GGA-PBEsol run on otherwise H-passivated (110) surface of Si, band of the Si-H stretch of SiH bonded to Ge and two Si (one mode per cell) beside the reacting site before the step B2H6(g) → BH3* + BH3(g) (at two bonded surface atoms (bare Ge and bare Ge)), cell area 1.3 nm² (remark: not checked against measurements) finished: infrared band strength per cell for out-of-plane polarisation = 8.6 km/mol
GGA-PBEsol run on hydroxylated m-HfO2(-111) (2.3 terminal OH and 2.3 μ-OH per nm²), band of the O-H stretch of hydrogen-bonded OH bonded to two Hf (one mode per cell) at the reacting site before the step O-H* + Ru(EtCp)(dmpd) → O-Ru(EtCp)* + Hdmpd (dmpd = 2,4-dimethylpentadienyl), cell area 1.3 nm² (remark: not checked against measurements) finished: infrared band strength per cell for out-of-plane polarisation = 47 km/mol
GGA-PBEsol run on amorphous SiO2 surface model (OH coverage = 4.1 nm⁻²), band of the antisymmetric deformation of CH3 bonded to Si (4 modes per cell) at the reacting site after the step O-H* + SiMe3(OEt) → O-SiMe2(OEt)* + CH4, cell area 1.5 nm² (remark: not checked against measurements; one small patch, and a learned potential made the glass; the product may have lower forms; rough, from few k-points) finished: total in-plane IR intensity per cell (both components added) = 12 km/mol
GGA-PBEsol run on β-Si3N4(0001) functionalized with NH2 at 6.0/nm² and NH at 6.0/nm², band of the bend of CH bonded to two C and Ru (mixed with the wag of CH2 bonded to two C; the 3rd highest in wavenumber of 7 such; 2 modes per cell) at the reacting site after the step Ru(chd)(CO)3 → Ru(chd)(CO)2* + CO (chd = 1,3-cyclohexadiene), cell area 1.5 nm² (remark: not checked against measurements; the product may have lower forms) finished: infrared band strength per cell for out-of-plane polarisation = 0.1 km/mol
GGA-PBEsol run on bare molybdenum (110) substrate, band of the umbrella of CH3 bonded to Al (one mode per cell) at the reacting site after the step AlMe2(OiPr) → AlMe(OiPr)* + Me*, cell area 1.1 nm² (remark: not checked against measurements; the product may have lower forms) finished: infrared band strength per cell for out-of-plane polarisation = 12 km/mol
GGA-PBEsol run on Ru(0001), with a quarter layer of O in hcp hollows (2×2), band of the antisymmetric W-F stretch of F bonded to Ru and W (one mode per cell) at the reacting site after the step WF6 → WF5* + F*, 1.0 nm² cell (remark: not checked against measurements; the product may have lower forms) finished: infrared band strength per cell for out-of-plane polarisation = 1.1 km/mol
GGA-PBEsol run on bare Rh(111), band of the symmetric Rh-C stretch of CH bonded to two C and Rh (mixed with the skeletal bend at CH bonded to two C and Rh; 2 modes per cell) at the reacting site after the step RuCp2 → Ru(C5H5)* + C5H5*, 1.0 nm² cell (remark: not checked against measurements; the product may have lower forms) finished: infrared band strength per cell for out-of-plane polarisation = 0.2 km/mol
rev-vdW-DF2 run on amorphous InGaZnO4 surface model (OH coverage = 6.9 nm⁻²), band of the Si-H stretch of SiH2 bonded to N and O (the lower in wavenumber of 2 such; one mode per cell) at the reacting site before the step O-SiH2(NEt2)* + H2O → O-SiH2(OH)* + HNEt2 (earlier: SiH2(NEt2)2 binds at O-H and loses NEt2 as HNEt2), cell area 1.2 nm² (remark: not checked against measurements; one small patch, and a learned potential made the glass) finished: infrared band strength per cell for out-of-plane polarisation = 40 km/mol
rev-vdW-DF2 run on bare cobalt (0001) substrate, band of the symmetric Co-N stretch of NH bonded to C and two Co (mixed with the motion of the slab's own bonds; one mode per cell) at the reacting site after the step aniline → NHPh* + H* (aniline dissociates at a bond to H), cell area 0.8 nm² (remark: not checked against measurements; the product may have lower forms) finished: infrared band strength per cell for out-of-plane polarisation = 0.8 km/mol
GGA-PBEsol run on Ge(100)-2×1 saturated with one SH and one H per dimer (SH groups aligned on one side of the row), band of the Ge-S stretch of S bonded to Ge and Hf (mixed with the Hf-S stretch of S bonded to Ge and Hf; one mode per cell) at the reacting site after the step S-H* + HfCl4 → S-HfCl3* + HCl, cell area 1.3 nm² (remark: not checked against measurements; the product may have lower forms; rough, from few k-points) finished: total in-plane IR intensity per cell (both components added) = 31 km/mol